First-principles data

1. SnO₂ (space group P42/mnm) with 3.12% of the Sn atoms replaced by Ti (8.6×10²⁰ cm⁻³), periodic neutral impurities, r2SCAN lattice of the undoped host, spin-orbit coupling neglected: TASK on r²SCAN geometries (remark: not checked against measurements) mean energy of the third-lowest Ti d level in the conduction band (above the valence band edge) 5.58 eV, bottom of the third-lowest Ti d level in the conduction band (above the valence band edge) 5.24 eV, top of the third-lowest Ti d level in the conduction band (above the valence band edge) 5.91 eV, filling of the third-lowest Ti d level in the conduction band 0.0 %, share on Ti of the third-lowest Ti d level in the conduction band 41 %
2. Ti-doped InGaZnO₄ (R3m, 6.25% of In sites, 7.7×10²⁰ cm⁻³), Ga/Zn layer-ordered crystal, periodic neutral dopants, pristine r2SCAN cell, no SOC: r2SCAN (remark: not checked against measurements) mean energy of the third-lowest Ti d level in the conduction band (above the valence band edge) 4.92 eV, bottom of the third-lowest Ti d level in the conduction band (above the valence band edge) 4.83 eV, top of the third-lowest Ti d level in the conduction band (above the valence band edge) 5.04 eV, filling of the third-lowest Ti d level in the conduction band 0.0 %, share on Ti of the third-lowest Ti d level in the conduction band 44 %
3. bulk ZnO (P63mc) in which titanium occupies 2.78% of the zinc positions (impurity density 1.2×10²¹ cm⁻³), periodic neutral impurities, r2SCAN lattice of the undoped host, spin-orbit coupling neglected: r2SCAN (remark: not checked against measurements) mean energy of the third-lowest Ti d level in the conduction band (above the valence band edge) 4.00 eV, bottom of the third-lowest Ti d level in the conduction band (above the valence band edge) 3.52 eV, top of the third-lowest Ti d level in the conduction band (above the valence band edge) 4.47 eV, filling of the third-lowest Ti d level in the conduction band 0.0 %, share on Ti of the third-lowest Ti d level in the conduction band 58 %